Calculations on a (110) thin film of RuPdGa2 (ca. 9 Å thick, outermost gallium exchanged for aluminum) with rev-vdW-DF2 yield a density of states within about 0.2 eV of the Fermi level of 0.454 states/eV per atom.
With MS-B86bl, we obtain for Rh4NiZn in C2/m, monoclinic a density of states within about 0.2 eV of the Fermi level of 1.329 states/eV per atom.
With DFT-HSE06, we obtain for the (110) surface of MgRuNiGa in F-43m (4.2 Å film) a density of states within about 0.2 eV of the Fermi level of 0.615 states/eV per atom.
Calculations on the (100) surface of Ag2Zn2Sn in P4/mbm (11.7 Å film) with DFT-HSE06 (remark: doubtful) yield a density of states within about 0.2 eV of the Fermi level of 0.211 states/eV per atom.
With DFT-HSE06, we obtain for ScRuNiSi2 (100) in I-4m2, tetragonal (9.6 Å thick film) a density of states within about 0.2 eV of the Fermi level of 0.305 states/eV per atom.
Calculations on WAgCu in I4mm with DFT-r2SCAN yield a density of states within about 0.2 eV of the Fermi level of 0.538 states/eV per atom and a mean Fermi velocity of 5.361 10⁵ m/s.
Calculations on Sb4Se3Te3 in Immm with DFT (LDA) yield a density of states within about 0.2 eV of the Fermi level of 0.528 states/eV per atom.
Calculations on Hf4MnRh3 (110) in P4/mmm, tetragonal (9.1 Å thick film) with HISS yield a density of states within about 0.2 eV of the Fermi level of 0.312 states/eV per atom.
With rev-vdW-DF2, we obtain for Sr5CaZn4 (110) in P4/mmm, tetragonal (10.9 Å thick film) a density of states within about 0.2 eV of the Fermi level of 1.006 states/eV per atom.
Calculations on PtAl3 (100) in Pnma, orthorhombic (6.8 Å thick film) with mBEEF yield a density of states within about 0.2 eV of the Fermi level of 0.175 states/eV per atom.
With r²SCAN+SOC, we obtain for TaV2Ru (110) in F-43m, cubic (6.5 Å thick film) a density of states within about 0.2 eV of the Fermi level of 1.119 states/eV per atom.
Calculations on La3GeS2 (11-20) in P-3m1, trigonal (6.4 Å thick film) with DFT-PBEsol yield a density of states within about 0.2 eV of the Fermi level of 0.923 states/eV per atom.
Calculations on TaMnGe (10-10) in P-62m, hexagonal (5.6 Å thick film) with DFT-r2SCAN yield a density of states within about 0.2 eV of the Fermi level of 0.661 states/eV per atom, a spin polarisation near the Fermi level of -17.48 % and a largest spin moment on one atom of 3.943 μB.
Calculations on a 2D sheet of AgC2S2O6F6 in P-1, triclinic (2-layer slab) with r²SCAN+D3(BJ) yield a density of states within about 0.2 eV of the Fermi level of 0.129 states/eV per atom.
Calculations on a (110) thin film of TiRuRhZn (ca. 9 Å thick, outermost rhodium exchanged for silver) with HISS+SOC yield a density of states within about 0.2 eV of the Fermi level of 0.488 states/eV per atom.
With DFT-HSE06, we obtain for Ti4Ru (11-20) in R-3m, rhombohedral (8.8 Å thick film) a density of states within about 0.2 eV of the Fermi level of 0.685 states/eV per atom.